Calculated properties

gaseous SeHCl⁺ (doublet, cation of: chlorohydridoselenium) was studied in ωB97X-D3(BJ), where its zero-point energy equals 0.234 eV.
Within ωB97X-D3(BJ), gaseous BiBr3⁺ (doublet, cation of: bismuth tribromide) is found to have a zero-point energy of 0.061 eV.
gaseous MoBr(CO)3 (name: bromotricarbonylmolybdenum) was studied in ωB97X-D3(BJ), where its zero-point energy equals 0.696 eV, its harmonic frequency of the softest vibrational mode equals 23 cm^-1 and its highest vibrational frequency in the harmonic approximation equals 2154 cm^-1.
gaseous AlCl(NMe2)⁺ (singlet, cation of: chloro(dimethylamido)aluminium) was studied in ωB97X-D3(BJ), where its zero-point energy equals 2.313 eV.
gaseous WOCl4(SMe2) (name: tetrachloro(dimethyl sulfide)oxotungsten) was studied in ωB97X-D3(BJ), where its zero-point energy equals 2.387 eV.
Within ωB97X-D3(BJ), gaseous S2F2 (name: disulfur difluoride) is found to have a zero-point energy of 0.183 eV.
Within ωB97X-D3(BJ), gaseous ZnCl(dmp)⁻ (doublet, anion of: chloro(3-dimethylaminopropyl)zinc) (remark: the ion is at best metastable) is found to have a zero-point energy of 4.578 eV.
Within ωB97X-D3(BJ), gaseous Zr(NCO)4 (name: tetrakis(isocyanato)zirconium) is found to have a zero-point energy of 1.450 eV.
gaseous IrS3⁻ (triplet, anion of: iridium trisulfide) was studied in ωB97X-D3(BJ), where its zero-point energy equals 0.124 eV.
Within ωB97X-D3(BJ), gaseous MnMe(CO)4⁺ (quartet, cation of: tetracarbonyl(methyl)manganese) (remark: a ground state's spin is unsure) is found to have a zero-point energy of 1.803 eV.
gaseous Ru(C2H4) (name: (ethylene)ruthenium) was studied in ωB97X-D3(BJ), where its zero-point energy equals 1.430 eV, its harmonic frequency of the softest vibrational mode equals 490 cm^-1 and its highest vibrational frequency in the harmonic approximation equals 3174 cm^-1.
gaseous Ru(CO)3(thf) (name: tricarbonyl(tetrahydrofuran)ruthenium) was studied in ωB97X-D3(BJ), where its zero-point energy equals 3.946 eV.
Within ωB97X-D3(BJ), gaseous AlHBr2⁺ (doublet, cation of: dibromohydridoaluminium) is found to have a zero-point energy of 0.242 eV.
gaseous PtCl2 (name: platinum dichloride) was studied in ωB97X-D3(BJ), where its zero-point energy equals 0.062 eV.
gaseous VI3⁺ (doublet, cation of: vanadium triiodide) was studied in ωB97X-D3(BJ), where its zero-point energy equals 0.073 eV.
gaseous MoO2Me (name: methyldioxomolybdenum) was studied in ωB97X-D3(BJ), where its zero-point energy equals 1.118 eV, its harmonic frequency of the softest vibrational mode equals 92 cm^-1 and its highest vibrational frequency in the harmonic approximation equals 3186 cm^-1.